Computed values

When the (021) surface of Li2ZnSiO4 [P21/c] (ending in 2 Li over 2 O) is calculated with r2SCAN, the surface energy γ is 0.87 J m⁻². We ran r2SCAN on a BaAu2P4(013) slab [Fddd] (terminated by P over P and BaAu2) and found that its surface energy γ is 0.57 J m⁻². When a Ca3Ga4O9(110) slab [Cmm2] (terminated by half a plane of O over Ga) is calculated with r2SCAN, the surface energy γ is 1.40 J m⁻². We ran r2SCAN on a Ba7Nb(BO3)6(10-10) slab [R-3] (terminated by 2 O over BaB2O) and found that its surface energy γ is 0.83 J m⁻². When the (112) surface of CaAgPO4 [Cmcm] (ending in O over O) is calculated with r2SCAN, the surface energy γ is 0.72 J m⁻². When the (10-11) surface of FeNi3 [P63/mmc] (ending in 2 Ni over FeNi) is calculated with r2SCAN, the surface energy γ is 2.61 J m⁻². We ran r2SCAN on a ScMgGa2(001) slab [P4/mmm] (terminated by half a plane of ScMg over 2 Ga) and found that its surface energy γ is 1.67 J m⁻². We ran r2SCAN on a Sc3MgIn2(010) slab [C2/m] (terminated by Sc3MgIn2 over Sc3MgIn2) and found that its surface energy γ is 1.15 J m⁻². We ran r2SCAN on a 4H-BaRhO3(10-10) slab [P63/mmc] (terminated by half a plane of Ba2O2 over 2 O) and found that its surface energy γ is 0.93 J m⁻². We ran r2SCAN on the (021) surface of ScMgNi [Cmcm] (ending in Sc over MgNi) and found that its surface energy γ is 1.40 J m⁻². When an In2CrTiF8(010) slab [P-1] (terminated by half a plane of In over 2 F) is calculated with r2SCAN+U+rVV10, the surface energy γ is 0.28 J m⁻². When a LaIrSi(100) slab [P213] (terminated by Ir over La) is calculated with r2SCAN, the surface energy γ is 1.58 J m⁻². When a HfZrCuSi4(010) slab [Cmcm] (terminated by Si over Hf) is calculated with r2SCAN, the surface energy γ is 1.82 J m⁻². When a M-fergusonite TbNbO4(110) slab (terminated by TbO over O) is calculated with r2SCAN, the surface energy γ is 1.27 J m⁻². We ran r2SCAN+rVV10 on a Sr3GeO(100) slab [Pnma] (terminated by 2 Sr over Ge) and found that its surface energy γ is 0.76 J m⁻². When the (010) surface of BaVAs2O8 [P21/c] (ending in O over O, As and O) is calculated with r2SCAN+U, the surface energy γ is 0.81 J m⁻².